| crystal | system | theory | remark | quadrupole coupling C_Q of ¹⁷O [MHz] | field-gradient asymmetry η |
|---|---|---|---|---|---|
| InGaZnO4 (amorphous, quench rate = 270 K/ps) | O atom (bonded to 1 In, 1 Ga and 1 Zn; 3.32 Å from the defect) at an O vacancy (charge 0; the missing O was bonded to 2 In and 1 Zn; nearest metals Zn at 1.7 Å, In at 1.8 Å, In at 2.3 Å, Ga at 3.2 Å and Ga at 3.2 Å) | DFT-r2SCAN | such values missed their lab check; a learned potential made the glass | 4.59 | 0.05 |